Computed values

formula; symmetry; system; theory; result
BiSb₃O₂₀As₄; P1, No. 1; -; r2SCAN+D4; formation energy -1.33 eV per atom
Ba₃GeO₅; I4/mcm, No. 140; (101) surface plane; r2SCAN meta-GGA; ionization potential 4.32 eV
Ga₂Be₄Th₅Si₅; P-3m1, No. 164; (0001) surface plane; r2SCAN meta-GGA; work function 4.57 eV
AlBeZnCuTe₄; I-4, No. 82; -; r2SCAN+rVV10; bulk modulus 58 GPa